DFT-PBEsol gives BaSrF2 (R-3m) (+1.5% biaxial strain in the (0001) plane) (remark: doubtful) a mean Fermi velocity of 2.573 10⁵ m/s.
DFT-HSE06 predicts that CaMg3 (Pm-3m) (lattice fixed to that of Mg3Y) (remark: doubtful) has a mean Fermi velocity of 9.192 10⁵ m/s.